Calculated properties

Compound; Symmetry; System; Theory; Remark; Result
tetragonal ScBiTe; P4/nmm; -; PET-OMAD-S (machine-learned potential); -; cell volume per atom 26 A^3/atom
rhombohedral Po3Sb2; R-3m; -; DFT-LDA; -; cell volume per atom 33 A^3/atom
B2 IrAl; Pm-3m; at 4 GPa; DFT (r2SCAN); without LO-TO splitting; ω_max(Γ) 307 cm⁻¹
orthorhombic TiTa2NiSi4; Pmm2; at 1.5 GPa; PET-OMat-S (machine-learned potential); -; cell volume per atom 15 A^3/atom
rhombohedral HgMg4S2Te3; R3m; -; PET-OMAD-S (machine-learned potential); without LO-TO splitting; ω_max(Γ) 363 cm⁻¹
monoclinic C18H10I2N2; P21/c; -; r²SCAN+D3(BJ); -; cell volume per atom 11 A^3/atom
α-ZrSi; Pnma; -; DFT-LDA; -; D(E) averaged from about 0.4 eV below to about 0.4 eV above E_F 0.307 states/eV per atom
CrCoPt2; P4/mmm; +4.5% biaxial strain in the (001) plane, other dimensions held; r²SCAN+SOC; doubtful: the cells may be in different spin or electronic states, so their differences needn't come from the stated change; "D(E) averaged from about 0.2 eV below to about 0.2 eV above E_F 0.757 states/eV per atom; maximum spin magnetic moment on a single atom 3.250 μB; maximum magnitude of the site-projected orbital moment 0.058 μB"
tetragonal ScVNO; P4/mmm; lattice parameters set to LuVNO values; DFT (r2SCAN); -; total magnetic moment per atom 0.0 μB per atom
HfNb2Cu; P4/mmm; on the lattice of HfZr2Cu; WC; -; "D(E) averaged from about 0.2 eV below to about 0.2 eV above E_F 1.150 states/eV per atom; mean magnitude of the group velocity on the Fermi surface 2.944 10⁵ m/s"
PdPt2Si4; R-3m; -2.4% biaxial strain in the (0001) plane, other dimensions held; DFT (r2SCAN); -; "mean NN distance 2.443 Å; shortest Si nearest-neighbour distance 2.373 Å; maximum first-shell bond length around silicon 2.627 Å"
SmS2; Pbcm; -; HSE06+D3(BJ); -; total magnetic moment per atom 1.6 μB per atom
tetragonal RhCo3Al4; P4/mmm; -; revTPSS; -; D(E) averaged from about 0.2 eV below to about 0.2 eV above E_F 0.464 states/eV per atom
triclinic C8H16N2O8S2; P-1; -; rVV10; doubtful: the cell isn't fully relaxed; lowest q = 0 optical phonon frequency ν_opt (minus sign if imaginary) 36.76 cm⁻¹
Mg2PbZnS4; P3m1; -; DFT-LDA; doubtful; hole effective mass (harmonic mean over directions) 1.553 m_0
monoclinic Cd6S2Se3Te; Pm; -; PET-MAD-S 1.6 (machine-learned potential); -; cell volume per atom 29 A^3/atom